Simulation summary

At the hybrid DFT (HSE06) level, MgCd<sub>2</sub>ZnTe<sub>2</sub>S<sub>2</sub> (Cmm2, no. 35) shows a ΔH<sub>mix</sub> relative to MgCd<sub>2</sub>ZnTe<sub>4</sub> (P-42m) and MgCd<sub>2</sub>ZnS<sub>4</sub> (P-42m) of 48.17 meV atom⁻¹.